Computed values

According to HSE06 on r2SCAN geometries, a Ga atom (bonded to 4 O; 3.48 Å from the defect) at an O vacancy holding one H (charge +1; as H on metal; the missing O was bonded to 1 In and 2 Ga; nearest metals Ga at 1.6 Å, Ga at 2.0 Å, In at 2.5 Å, Ga at 3.3 Å and Ga at 3.6 Å) in amorphous In-Ga-O with In:Ga = 1:5 (remark: such values missed their lab check; a learned potential made the glass) has a quadrupole coupling C_Q of ⁷¹Ga of -15.2 MHz. According to LAK on r2SCAN geometries, a Ga atom (bonded to 4 O at 1.82 to 1.90 Å) in non-crystalline Ga$_{2}$O$_{3}$ (no defects, quench #5) (remark: such values missed their lab check; a learned potential made the glass) has a quadrupole coupling C_Q of ⁷¹Ga of 10.9 MHz. According to r2SCAN with semicore states, a Ga atom (bonded to 5 O at 1.88 to 2.06 Å) in a-InGaZnO (In:Ga:Zn = 1:4:1) (no defects, quench #3) (remark: such values missed their lab check; a learned potential made the glass) has a quadrupole coupling C_Q of ⁷¹Ga of -20.1 MHz. At the r2SCAN with semicore states level, a Ga atom (bonded to 4 O at 1.80 to 1.88 Å) (the higher in coupling of 2 such) in amorphous Ga-Zn-O with Ga:Zn = 1:1 (no defects, quench #7) (remark: such values missed their lab check; a learned potential made the glass) shows a quadrupole coupling C_Q of ⁷¹Ga of 13.5 MHz. According to r²SCAN, a Ga atom (bonded to 4 O; to 5 O without the defect; 2.15 Å from the defect) at an O vacancy (charge +2; the missing O was bonded to 3 Ga; nearest metals Ga at 2.0 Å, Ga at 2.1 Å, Ga at 2.7 Å, Ga at 2.7 Å and Zn at 3.2 Å) in amorphous Ga-Zn-O with Ga:Zn = 5:1 (remark: such values missed their lab check; a learned potential made the glass) has a quadrupole coupling C_Q of ⁷¹Ga of 14.2 MHz and a field-gradient asymmetry η of 0.49. At the r2SCAN with semicore states level, a Ga atom (bonded to 5 O at 1.88 to 2.10 Å) in amorphous In-Ga-O with In:Ga = 2:1 (no defects, quench #5) (remark: such values missed their lab check; a learned potential made the glass) shows a quadrupole coupling C_Q of ⁷¹Ga of -18.4 MHz. At the r2SCAN with semicore states level, a Ga atom (bonded to 5 O at 1.90 to 2.10 Å) in amorphous Ga-Zn-O with Ga:Zn = 2:1 (no defects, quench #6) (remark: such values missed their lab check; a learned potential made the glass) shows a quadrupole coupling C_Q of ⁷¹Ga of -6.8 MHz. At the HSE06 on r2SCAN geometries level, a Ga atom (bonded to 4 O; 3.60 Å from the defect) at an O vacancy holding one H (charge +1; as H on metal; the missing O was bonded to 1 In and 2 Ga; nearest metals Ga at 1.7 Å, In at 2.0 Å, Ga at 2.6 Å, Ga at 3.3 Å and In at 3.4 Å) in amorphous In-Ga-O with In:Ga = 1:2 (remark: such values missed their lab check; a learned potential made the glass) shows a quadrupole coupling C_Q of ⁷¹Ga of -11.5 MHz.